Crystal, Case, Theory, Remark, Result
gaseous MoOCl, name: chlorooxomolybdenum, ωB97M-V//ωB97X-D3(BJ), -, proportion of Mo 5s character in the vertically ionised molecular orbital 41 %; proportion of Mo 4d character in the vertically ionised molecular orbital 33 %; proportion of O 2p character in the vertically ionised molecular orbital 16 %; ionized-orbital character not attributable to occupied free-atom shells (vertical ionization) 9 %; r.m.s. radius of the orbital that loses an electron on vertical ionisation 1.6 Å
gaseous Mo(OEt), name: ethoxomolybdenum, ωB97M-V//ωB97X-D3(BJ), -, proportion of Mo 5s character in the vertically ionised molecular orbital 59 %; proportion of Mo 4d character in the vertically ionised molecular orbital 27 %; proportion of O 2p character in the vertically ionised molecular orbital 6 %; ionized-orbital character not attributable to occupied free-atom shells (vertical ionization) 6 %; r.m.s. radius of the orbital that loses an electron on vertical ionisation 1.8 Å
gaseous Mo(PMe3), name: (trimethylphosphine)molybdenum, ωB97M-V//ωB97X-D3(BJ), a ground state's spin is unsure, proportion of Mo 5s character in the vertically ionised molecular orbital 59 %; proportion of Mo 4d character in the vertically ionised molecular orbital 13 %; proportion of P 3p character in the vertically ionised molecular orbital 9 %; proportion of P 3s character in the vertically ionised molecular orbital 6 %; ionized-orbital character not attributable to occupied free-atom shells (vertical ionization) 10 %; r.m.s. radius of the orbital that loses an electron on vertical ionisation 2.2 Å
gaseous Mo(NMe2)2, name: bis(dimethylamido)molybdenum, ωB97M-V//ωB97X-D3(BJ), -, proportion of Mo 5s character in the vertically ionised molecular orbital 39 %; proportion of Mo 4d character in the vertically ionised molecular orbital 31 %; proportion of N 2p character in the vertically ionised molecular orbital 21 %; ionized-orbital character not attributable to occupied free-atom shells (vertical ionization) 5 %; r.m.s. radius of the orbital that loses an electron on vertical ionisation 1.9 Å